Relaxed structures from a DFT study of Ti on Ga's site at the As core of the Lomer edge dislocation in GaAs (F-43m)

They can include metastable forms and reference structures, such as a clean host or a free molecule. Learned potentials proposed many of the starting structures, and made any amorphous part.

The defect in the dipole's cell (As280Ga279Ti, net moment 1 μB), relaxed in r2SCAN:
560
Lattice="19.9079 -20.1493 -2.0116 19.9108 20.1493 1.9971 0 0 16.0337" pbc="T T T"
Ga 19.935 -18.003 0.03
As 22.038 -16.557 -0.014
As 18.063 -16.51 0.005
Ga 24.444 -12.268 0
Ga 16.552 -12.153 -0.01
Ga 20.442 -12.249 -0.009
Ga 12.633 -11.981 -0.006
As 26.52 -10.874 -0.005
As 18.533 -10.756 -0.006
As 22.455 -10.81 -0.007
As 10.618 -10.675 -0.005
As 14.644 -10.686 -0.008
Ga 8.631 -6.673 -0.004
Ga 12.598 -6.675 -0.006
Ga 16.496 -6.564 -0.006
Ga 20.366 -6.476 -0.008
Ga 24.376 -6.468 -0.009
Ga 28.467 -6.377 -0.01
Ga 32.575 -6.384 -0.011
As 10.614 -5.362 -0.005
As 6.725 -5.22 -0.005
As 14.502 -5.224 -0.005
As 18.353 -5.037 -0.007
As 22.317 -5.027 -0.008
As 26.355 -4.974 -0.01
As 34.684 -4.984 -0.011
As 30.522 -4.856 -0.01
Ga 9.392 -1.236 -0.004
Ga 11.828 -1.235 -0.004
Ga 5.532 -0.808 -0.009
Ga 15.677 -0.822 -0.006
Ga 1.5 -0.701 -0.015
Ga 19.691 -0.743 -0.007
Ga 23.727 -0.698 -0.009
Ga 37.258 -0.75 0.021
Ga 27.818 -0.621 -0.01
Ga 33.218 -0.628 -0.01
As 19.549 -19.409 2.018
Ga 18.289 -15.091 2.005
Ga 22.255 -15.14 1.995
As 20.327 -13.67 1.998
As 24.346 -13.734 1.995
As 16.473 -13.518 2.002
Ga 18.529 -9.361 1.998
Ga 22.453 -9.365 1.996
Ga 26.503 -9.388 1.997
Ga 10.616 -9.331 1.999
Ga 14.629 -9.337 1.996
As 8.606 -8.015 2
As 12.626 -8.019 1.998
As 16.577 -7.934 1.998
As 20.469 -7.899 1.997
As 24.463 -7.927 1.996
As 28.513 -7.872 1.995
Ga 10.614 -4.03 2
Ga 6.839 -3.857 1.997
Ga 14.384 -3.863 1.999
Ga 18.158 -3.625 1.997
Ga 22.128 -3.596 1.996
Ga 26.219 -3.519 1.994
Ga 34.807 -3.54 2.001
Ga 30.52 -3.363 1.994
As 8.79 -2.512 2
As 12.437 -2.512 1.999
As 5.115 -2.205 1.997
As 16.108 -2.214 1.998
As 36.959 -2.15 2.017
As 20.047 -2.148 1.997
As 24.057 -2.118 1.996
As 28.221 -2.023 1.994
As 32.817 -2.029 1.996
Ga 8.178 1.911 1.999
Ga 13.05 1.91 1.998
Ga 4.045 2.105 2
Ga 17.18 2.098 1.997
Ga 21.192 2.145 1.996
Ga 25.129 2.206 1.996
Ga 35.916 2.2 1.993
Ga 28.79 2.683 1.995
Ga 32.256 2.68 1.993
As 10.616 3.106 1.999
As 6.237 3.471 1.999
As 14.993 3.466 1.998
As 19.098 3.583 1.997
As 23.068 3.637 1.996
As 26.768 3.934 1.994
As 34.279 3.93 1.994
As 30.524 4.278 1.994
Ga 8.605 7.721 2.003
Ga 12.635 7.717 2
Ga 16.712 7.865 1.998
Ga 20.704 7.9 1.996
Ga 24.597 8.009 1.994
Ga 28.512 8.171 1.993
As 10.619 9.243 2.001
As 14.632 9.264 1.999
As 18.689 9.336 1.997
As 22.61 9.397 1.994
As 26.504 9.472 1.994
Ga 24.641 13.592 1.992
Ga 16.76 13.678 1.999
Ga 20.771 13.676 1.996
As 18.819 15.122 1.996
As 22.78 15.119 1.991
Ga 19.95 -17.997 4.005
As 22.043 -16.561 4.001
As 18.071 -16.51 4.007
Ga 24.43 -12.283 3.999
Ga 20.439 -12.248 4.003
Ga 16.543 -12.14 4.006
Ga 12.63 -11.978 4.005
As 26.51 -10.882 3.998
As 18.53 -10.753 4.004
As 22.452 -10.811 4
As 10.615 -10.672 4.005
As 14.637 -10.678 4.005
Ga 8.631 -6.673 4.004
Ga 12.6 -6.679 4.005
Ga 16.495 -6.565 4.004
Ga 20.365 -6.476 4.001
Ga 24.376 -6.467 3.999
Ga 28.468 -6.376 3.998
Ga 32.574 -6.386 3.999
As 10.617 -5.364 4.005
As 6.725 -5.219 4.002
As 14.502 -5.225 4.004
As 18.353 -5.038 4.002
As 22.316 -5.027 4.001
As 26.355 -4.974 3.998
As 34.684 -4.988 4.003
As 30.523 -4.856 3.998
Ga 9.397 -1.237 4.004
Ga 11.832 -1.238 4.004
Ga 5.55 -0.818 4.005
Ga 15.677 -0.822 4.002
Ga 1.54 -0.738 4.006
Ga 19.691 -0.743 4.001
Ga 23.727 -0.698 4
Ga 37.311 -0.703 4.001
Ga 27.818 -0.621 3.999
Ga 33.226 -0.623 3.998
As 7.747 0.53 4.005
As 13.481 0.529 4.002
As 3.674 0.699 4.004
As 17.554 0.694 4.001
As 21.585 0.744 4
As 25.622 0.817 4
As 35.422 0.816 3.999
As 29.279 1.345 3.999
As 31.766 1.343 3.998
Ga 10.616 4.632 4.004
Ga 6.4 4.912 4.005
Ga 14.831 4.909 4.002
Ga 18.885 5.007 4.001
Ga 22.851 5.053 4
Ga 26.679 5.307 3.999
Ga 34.371 5.305 3.998
Ga 30.525 5.578 3.998
As 8.581 6.214 4.004
As 12.651 6.212 4.003
As 16.795 6.411 4.002
As 20.814 6.476 4
As 24.665 6.631 3.999
As 28.516 6.838 3.998
As 32.535 6.837 3.998
Ga 10.616 10.746 4.005
Ga 14.641 10.753 4.003
Ga 18.688 10.781 4.001
Ga 22.612 10.791 3.998
Ga 26.514 10.819 3.997
As 16.677 12.218 4.002
As 24.562 12.22 3.996
As 12.628 12.27 4.005
As 20.67 12.25 3.999
Ga 22.974 16.539 3.989
Ga 19.005 16.554 3.999
As 21.082 18.021 3.987
As 19.552 -19.41 5.992
Ga 18.289 -15.092 6.011
Ga 22.255 -15.141 6.009
As 20.327 -13.671 6.007
As 24.346 -13.734 6.003
As 16.474 -13.519 6.011
Ga 18.528 -9.362 6.009
Ga 22.453 -9.365 6.004
Ga 26.503 -9.388 5.998
Ga 10.616 -9.331 6.01
Ga 14.63 -9.34 6.015
As 8.606 -8.014 6.01
As 12.628 -8.021 6.011
As 16.577 -7.934 6.009
As 20.469 -7.9 6.006
As 24.463 -7.927 6.003
As 28.513 -7.873 6
Ga 10.616 -4.03 6.008
Ga 6.844 -3.861 6.008
Ga 14.386 -3.864 6.008
Ga 18.159 -3.625 6.006
Ga 22.129 -3.596 6.005
Ga 26.219 -3.519 6.003
Ga 34.822 -3.526 6.001
Ga 30.522 -3.362 6.002
As 8.791 -2.512 6.008
As 12.439 -2.512 6.008
As 5.119 -2.211 6.009
As 16.109 -2.214 6.006
As 20.047 -2.148 6.005
As 24.057 -2.118 6.004
As 36.986 -2.125 6.001
As 28.222 -2.023 6.003
As 32.823 -2.026 6.002
Ga 8.18 1.911 6.009
Ga 13.049 1.91 6.006
Ga 4.051 2.101 6.01
Ga 17.179 2.098 6.005
Ga 21.191 2.146 6.004
Ga 25.129 2.206 6.004
Ga 35.922 2.206 6.002
Ga 28.791 2.683 6.003
Ga 32.258 2.681 6.002
As 10.615 3.107 6.008
As 6.238 3.469 6.009
As 14.992 3.467 6.007
As 19.097 3.584 6.005
As 23.068 3.637 6.005
As 26.769 3.934 6.003
As 34.28 3.932 6.003
As 30.525 4.278 6.002
Ga 8.598 7.718 6.008
Ga 12.633 7.716 6.007
Ga 16.711 7.864 6.006
Ga 20.704 7.899 6.004
Ga 24.597 8.009 6.003
Ga 28.51 8.173 6.002
As 10.615 9.241 6.008
As 14.63 9.263 6.007
As 18.689 9.335 6.005
As 22.61 9.397 6.002
As 26.502 9.473 6.002
Ga 24.641 13.593 5.998
Ga 16.764 13.678 6.006
Ga 20.775 13.674 6.003
As 18.824 15.121 6.004
As 22.781 15.121 5.995
Ga 19.935 -18.014 7.991
As 22.037 -16.558 8.017
As 18.068 -16.514 8.011
Ga 24.445 -12.267 7.997
Ga 16.556 -12.16 8.027
Ga 20.442 -12.249 8.012
Ga 12.634 -11.982 8.016
As 26.521 -10.873 8.001
As 18.532 -10.756 8.014
As 22.456 -10.81 8.007
As 10.618 -10.675 8.015
As 14.648 -10.691 8.02
Ga 8.632 -6.673 8.014
Ga 12.599 -6.676 8.014
Ga 16.497 -6.564 8.013
Ga 20.366 -6.476 8.01
Ga 24.377 -6.468 8.007
Ga 28.467 -6.378 8.005
Ga 32.575 -6.386 8.002
As 10.616 -5.362 8.013
As 6.726 -5.221 8.014
As 14.503 -5.224 8.013
As 18.354 -5.038 8.011
As 22.317 -5.027 8.009
As 26.355 -4.975 8.007
As 34.685 -4.988 7.999
As 30.522 -4.857 8.005
Ga 9.397 -1.237 8.012
Ga 11.832 -1.238 8.013
Ga 5.551 -0.819 8.014
Ga 15.677 -0.822 8.01
Ga 1.542 -0.74 8.007
Ga 19.691 -0.743 8.01
Ga 23.727 -0.698 8.008
Ga 37.315 -0.702 8
Ga 27.818 -0.621 8.007
Ga 33.228 -0.623 8.005
As 7.748 0.53 8.014
As 13.481 0.529 8.011
As 3.675 0.698 8.015
As 17.554 0.694 8.009
As 21.585 0.745 8.009
As 25.622 0.817 8.009
As 35.425 0.816 8.004
As 29.28 1.344 8.007
As 31.767 1.343 8.006
Ga 10.616 4.633 8.012
Ga 6.401 4.912 8.014
Ga 14.832 4.909 8.011
Ga 18.885 5.007 8.009
Ga 22.851 5.053 8.009
Ga 26.679 5.307 8.007
Ga 34.372 5.304 8.008
Ga 30.526 5.579 8.007
As 8.581 6.214 8.012
As 12.652 6.212 8.011
As 16.796 6.411 8.01
As 20.814 6.476 8.009
As 24.665 6.632 8.007
As 28.516 6.839 8.007
As 32.536 6.837 8.007
Ga 10.615 10.744 8.011
Ga 14.642 10.753 8.011
Ga 18.689 10.781 8.009
Ga 22.614 10.79 8.007
Ga 26.514 10.82 8.006
As 16.679 12.217 8.01
As 20.672 12.249 8.007
As 24.562 12.222 8.003
As 12.626 12.266 8.012
Ga 22.982 16.524 8.006
Ga 19.011 16.551 8.008
As 21.092 17.999 8.003
As 19.45 -19.441 9.964
Ga 18.329 -15.135 10.038
Ga 22.306 -15.102 10.006
As 20.343 -13.674 10.014
As 24.38 -13.708 9.998
As 16.504 -13.552 10.032
Ga 18.531 -9.362 10.018
Ga 22.456 -9.366 10.013
Ga 26.503 -9.389 10.01
Ga 10.616 -9.331 10.018
Ga 14.63 -9.338 10.019
As 8.607 -8.015 10.018
As 12.627 -8.019 10.018
As 16.578 -7.934 10.017
As 20.471 -7.9 10.014
As 24.464 -7.928 10.011
As 28.513 -7.873 10.01
Ga 10.615 -4.029 10.017
Ga 6.842 -3.858 10.018
Ga 14.385 -3.862 10.017
Ga 18.159 -3.625 10.014
Ga 22.129 -3.596 10.013
Ga 26.219 -3.519 10.011
Ga 34.811 -3.539 10.001
Ga 30.52 -3.363 10.008
As 8.79 -2.511 10.016
As 12.438 -2.511 10.018
As 5.117 -2.208 10.02
As 16.109 -2.213 10.015
As 20.048 -2.148 10.014
As 24.057 -2.118 10.012
As 36.966 -2.149 9.984
As 28.221 -2.024 10.011
As 32.818 -2.03 10.006
Ga 8.179 1.911 10.018
Ga 13.05 1.91 10.015
Ga 4.045 2.104 10.022
Ga 17.18 2.098 10.013
Ga 21.192 2.146 10.013
Ga 25.129 2.206 10.013
Ga 35.92 2.199 10.012
Ga 28.791 2.683 10.011
Ga 32.257 2.68 10.011
As 10.616 3.107 10.016
As 6.238 3.47 10.018
As 14.993 3.466 10.015
As 19.098 3.584 10.014
As 23.068 3.637 10.013
As 26.769 3.934 10.011
As 34.281 3.929 10.011
As 30.525 4.278 10.011
Ga 8.605 7.721 10.014
Ga 12.636 7.717 10.015
Ga 16.713 7.864 10.014
Ga 20.705 7.9 10.013
Ga 24.598 8.009 10.012
Ga 28.512 8.173 10.012
As 10.62 9.243 10.015
As 14.632 9.264 10.015
As 18.69 9.336 10.014
As 22.611 9.397 10.012
As 26.504 9.474 10.011
Ga 24.644 13.588 10.011
Ga 16.764 13.677 10.014
Ga 20.775 13.672 10.012
As 18.824 15.118 10.011
As 22.786 15.114 10.011
Ti 20.105 -18.133 12.032
As 18.155 -16.606 12.037
As 22.114 -16.48 12.015
Ga 20.445 -12.253 12.02
Ga 24.442 -12.272 12.015
Ga 16.554 -12.153 12.023
Ga 12.635 -11.981 12.021
As 26.52 -10.876 12.015
As 18.535 -10.757 12.021
As 22.456 -10.811 12.017
As 10.618 -10.675 12.022
As 14.646 -10.687 12.021
Ga 8.631 -6.672 12.022
Ga 12.598 -6.675 12.021
Ga 16.496 -6.564 12.021
Ga 20.367 -6.476 12.018
Ga 24.377 -6.468 12.016
Ga 28.467 -6.378 12.014
Ga 32.576 -6.384 12.013
As 10.615 -5.362 12.021
As 6.725 -5.22 12.022
As 14.502 -5.223 12.021
As 18.354 -5.037 12.019
As 22.317 -5.027 12.017
As 26.355 -4.975 12.015
As 34.685 -4.984 12.011
As 30.522 -4.856 12.014
Ga 9.393 -1.235 12.02
Ga 11.829 -1.235 12.021
Ga 5.536 -0.812 12.025
Ga 15.677 -0.822 12.019
Ga 1.499 -0.726 12.01
Ga 19.691 -0.743 12.018
Ga 23.727 -0.698 12.017
Ga 37.271 -0.748 11.982
Ga 27.818 -0.621 12.015
Ga 33.222 -0.627 12.011
As 7.744 0.532 12.024
As 13.481 0.529 12.019
As 3.662 0.713 12.033
As 17.554 0.694 12.018
As 21.586 0.745 12.017
As 25.622 0.817 12.017
As 35.414 0.808 12.012
As 29.279 1.345 12.016
As 31.765 1.34 12.014
Ga 10.624 4.634 12.019
Ga 6.42 4.92 12.016
Ga 14.835 4.909 12.019
Ga 18.887 5.007 12.018
Ga 22.853 5.054 12.017
Ga 26.682 5.308 12.015
Ga 34.384 5.295 12.021
Ga 30.533 5.577 12.016
As 8.594 6.22 12.018
As 12.656 6.213 12.02
As 16.798 6.411 12.019
As 20.816 6.476 12.017
As 24.667 6.632 12.016
As 28.521 6.837 12.015
As 32.547 6.831 12.016
Ga 10.617 10.746 12.02
Ga 14.642 10.753 12.019
Ga 18.689 10.781 12.018
Ga 22.613 10.791 12.016
Ga 26.515 10.819 12.016
As 16.678 12.218 12.019
As 24.563 12.221 12.017
As 12.629 12.27 12.02
As 20.671 12.25 12.017
Ga 19.008 16.55 12.015
Ga 22.982 16.527 12.016
As 21.092 18.002 12.007
Ga 18.312 -15.124 14.014
Ga 22.301 -15.104 14.03
As 20.339 -13.676 14.024
As 24.377 -13.71 14.031
As 16.494 -13.54 14.021
Ga 18.531 -9.362 14.023
Ga 22.456 -9.366 14.021
Ga 26.503 -9.389 14.02
Ga 10.616 -9.331 14.025
Ga 14.63 -9.337 14.023
As 8.607 -8.015 14.026
As 12.627 -8.019 14.024
As 16.578 -7.934 14.024
As 20.471 -7.9 14.022
As 24.464 -7.927 14.02
As 28.513 -7.873 14.019
Ga 10.612 -4.028 14.025
Ga 6.839 -3.857 14.025
Ga 14.383 -3.861 14.025
Ga 18.158 -3.625 14.022
Ga 22.129 -3.596 14.021
Ga 26.219 -3.519 14.02
Ga 34.815 -3.532 14.017
Ga 30.521 -3.363 14.018
As 8.788 -2.51 14.025
As 12.436 -2.511 14.026
As 5.112 -2.209 14.026
As 16.108 -2.213 14.023
As 20.047 -2.148 14.022
As 24.057 -2.118 14.021
As 36.966 -2.133 14.017
As 28.222 -2.024 14.019
As 32.817 -2.029 14.017
Ga 8.204 1.912 14.025
Ga 13.053 1.911 14.023
Ga 17.181 2.098 14.022
Ga 21.193 2.146 14.021
Ga 4.087 2.154 14.022
Ga 25.13 2.206 14.021
Ga 35.944 2.189 14.017
Ga 28.793 2.684 14.019
Ga 32.265 2.676 14.018
As 10.627 3.107 14.025
As 6.282 3.482 14.023
As 14.996 3.467 14.024
As 19.099 3.584 14.022
As 23.069 3.637 14.021
As 26.77 3.934 14.019
As 34.295 3.915 14.02
As 30.532 4.275 14.019
Ga 8.606 7.721 14.025
Ga 12.636 7.717 14.024
Ga 16.713 7.865 14.023
Ga 20.705 7.9 14.021
Ga 24.598 8.009 14.02
Ga 28.513 8.172 14.019
As 10.62 9.244 14.025
As 14.632 9.264 14.024
As 18.69 9.336 14.023
As 22.611 9.397 14.02
As 26.505 9.472 14.02
Ga 24.641 13.592 14.021
Ga 16.761 13.679 14.022
Ga 20.772 13.676 14.021
As 18.82 15.122 14.021
As 22.781 15.119 14.023
As 19.424 -19.421 14.086
As 7.742 0.533 16.027
As 13.48 0.529 16.028
As 3.66 0.722 16.015
As 17.554 0.694 16.026
As 21.585 0.744 16.026
As 25.622 0.817 16.025
As 35.407 0.811 16.024
As 29.278 1.346 16.023
As 31.763 1.341 16.023
Ga 10.623 4.634 16.03
Ga 6.418 4.918 16.033
Ga 14.834 4.909 16.028
Ga 18.886 5.007 16.026
Ga 22.853 5.053 16.025
Ga 26.682 5.307 16.024
Ga 34.38 5.297 16.019
Ga 30.531 5.577 16.022
As 8.593 6.219 16.031
As 12.656 6.213 16.029
As 16.797 6.411 16.027
As 20.815 6.476 16.026
As 24.666 6.631 16.024
As 28.52 6.836 16.023
As 32.544 6.832 16.021
Ga 10.617 10.746 16.03
Ga 14.642 10.754 16.028
Ga 18.688 10.782 16.027
Ga 22.612 10.791 16.024
Ga 26.515 10.819 16.024
As 16.677 12.219 16.027
As 24.563 12.22 16.023
As 12.628 12.27 16.029
As 20.67 12.251 16.025
Ga 22.967 16.54 16.025
Ga 18.998 16.554 16.026
As 21.073 18.016 16.021
